Calculated properties

- Cu7Si [P-6m2], (10-10) surface: r2SCAN surface energy 1.4 J/m²
- La2Ir5B4 [Fmmm, #69], (010) surface: RPBE (remark: on (010), next to Ir and La) barrier to splitting adsorbed N2 in RPBE 1.38 eV, energy of N2's fragments side by side in RPBE -1.31 eV, transition-state energy for splitting N2 in RPBE 0.199 eV
- La2MgCo2 [P4/mbm]: r2SCAN volume 24 Å³ per atom
- MnFe4Si3 [Cmcm, #63]: r2SCAN bulk modulus 177 GPa
- Rb2InGe4As7 [Cm, #8], (001) surface: r2SCAN (remark: perhaps lowered by a distortion) surface energy 0.2 J/m²
- Si2Se [Cmcm], start: HSE06: GW (G0W0@HSE06) theoretical band gap 1.0 eV
- cubic PbTiO3: r²SCAN, averaged at 300 K, over all directions mean hole mass 0.49 mₑ
- Mg2Si5N8 [Cc, #9]: HSE06 formation energy -1.2 eV per atom